| Compound | Space group | System | Functional | Remark | Substitution energy E_sub [eV] |
|---|---|---|---|---|---|
| BaLaAuTe3 | Cmcm | Mg substituting for Au, 1 in 6 | r2SCAN+rVV10 | doubtful: it includes the strain energy of another functional's geometry | -0.57 |